Calculated properties

Q: What does optB88-vdW on rev-vdW-DF2 geometries give for an ordered monolayer of the phosphonic acid C11H25O3P (R-PO(OH)2 → RPO3H* + H*, R = undecyl, H* on a surface anion) on bare α-Al2O3(0001) (3.41 molecules per nm², 2 per cell) (remark: this kind of calculation missed its lab check; such changes were mostly too negative; protons moved, so the layer isn't quite the equation's product; includes a rearrangement of the surface)?
A: The WF shift vs. uncoated substrate (flat-band vacuum-level step) is 0.06 eV.

Task: estimate the r2SCAN-D4/SMD//B3LYP-D4 with no outer waters and a literature proton hydration energy result for the aqueous half-reaction [Cu(C7H5O2)(H2O)5]⁺ + e⁻ ⇌ [Cu(C7H5O2)(H2O)2] + 3 H2O (ligand, in any protonation state: benzoate) (remark: the same calculation in ωB97M-V/SMD missed its lab check; the method's mean absolute error on like measurements is 0.26 V).
Answer: E⁰ vs. standard hydrogen electrode 0.15 V

Q: What does ωB97M-V//ωB97X-D3(BJ) give for the gas-phase dissociative electron attachment e⁻ + MoCp(allyl)(CO)2 → MoCp(CO)2⁻ + allyl (remark: not checked against measurements)?
A: The thermodynamic energy threshold E_thr at 0 K is 1.91 eV.

Task: estimate the HSE06 (partly with r2SCAN force constants) + T-matrix and Boltzmann transport result for the O vacancy in baddeleyite-type HfO2 (threefold O site, neutral, 1e20 defects/cm³, averaged over directions) (remark: the same calculation in r2SCAN missed its lab check; the host's anharmonic force constants fit less well than usual; a lower structure may have been missed; this charge state may not be the stable one).
Answer: 300 K lattice thermal conductivity with phonon MFPs boundary-limited to 20 nm 4.97 W/mK, 300 K lattice thermal conductivity with phonon MFPs boundary-limited to 100 nm 7.48 W/mK and 300 K lattice thermal conductivity with phonon MFPs boundary-limited to 1000 nm 10.3 W/mK

Q: What does scalar-relativistic CCSD(T) give for the isolated neutral Sc–Hg diatomic system (lowest electronic state found, head-on collision, by centre-of-mass energy) (remark: not checked against measurements)?
A: The minimum approach distance at an energy of 1 eV is 2.415 Å, the minimum approach distance at an energy of 3 eV is 2.122 Å, the minimum approach distance at an energy of 10 eV is 1.768 Å, the minimum approach distance at an energy of 30 eV is 1.450 Å and the minimum approach distance at an energy of 100 eV is 1.132 Å.

Q: What does r2SCAN+rVV10 give for wurtzite AlN with Y on 25% of the cation sites (stress-free, one quasi-random Al36Y12N48 cell, single domain) (remark: this method missed its lab check)?
A: The piezoelectric tensor component d33 is 12.0 pm/V, the piezoelectric tensor component d31 is -5.2 pm/V, the piezoelectric tensor component d15 is -4.9 pm/V and the effective piezoelectric coefficient d33,f of a clamped film along c is 7.30 pm/V.

Q: What does r2SCAN+rVV10 give for an N atom (bonded to 2 C and Sn, and to Ru of the surface; one of 2 alike) of intact adsorbed Sn(NMe2)4 on O(2×2)/Ru(0001) surface with hcp-site O at 1/4 ML coverage (coverage 0.99 per nm²) (remark: at best metastable, as a reacted form is lower; a bond of the surface opens)?
A: The N-C bond distance is 1.46 Å, the N-Sn bond distance is 2.32 Å, the N–Ru(surf) bond length is 2.23 Å and the z coordinate relative to the highest non-hydrogen atom of the slab without adsorbate is 1.2 Å.

Q: What does r²SCAN give for a Ga dangling bond with two As and one O back-bond near the Al2O3/Ga-terminated GaAs(001) interface (0.5 Å into the GaAs from interface 2, the lower cation-terminated (001) face of GaAs against Al2O3, total charge 0, reaction: Ga• + H2 → Ga-H + H) (remark: one path at one site in one model; the released atom ends up bonded, not free; not checked against measurements)?
A: The forward energy barrier is 0.58 eV, the reverse barrier is 0.50 eV and the energy of reaction (final minus initial state) is 0.08 eV.

Task: estimate the RPBE//rev-vdW-DF2 result for Al(CH3CH(CH2)CH3)2(Me-amd)/NiAl(110) (Al/Ni-terminated) (Me-amd: N,N'-dimethylacetamidinate) (remark: the same calculation in rev-vdW-DF2 missed its lab check).
Answer: adsorption energy E_ads (negative = bound) 0.66 eV and ΔEf [Al(s), CH4(g), NH3(g), H2(g) reference] 11.49 eV

Q: What does ωB97M-V//ωB97X-D3(BJ) give for the gas-phase ligand exchange WF6 + SiH2Cl2 → WClF5 + SiH2ClF?
A: The κ_Eckart (highest TS, 100 °C) is 1, the κ_Eckart (highest TS, 200 °C) is 1, the κ_Eckart (highest TS, 300 °C) is 1 and the κ_Eckart (highest TS, 400 °C) is 1.

Q: What does scalar-relativistic r2SCAN give for an isolated pair of neutral Mg and Sr atoms (lowest electronic state found, spin-unrestricted)?
A: The Nα − Nβ at R = 1.5 Å is 2, the Nα − Nβ at R = 1.6 Å is 2, the Nα − Nβ at R = 1.8 Å is 2, the Nα − Nβ at R = 2 Å is 2, the Nα − Nβ at R = 2.2 Å is 2 and the Nα − Nβ at R = 2.4 Å is 2.

Q: What does B3LYP-D4/C-PCM give for the intermediate minimum on the reaction profile for Si–O scission by H2F3⁻ in the water-solvated SiO2 model cluster Si(OH)2F-OSiH3 (3 further explicit waters, etchant at 1 mol/L, associative path; at this point: adduct)?
A: The length of the Si–O bond to the leaving group is 1.664 Å.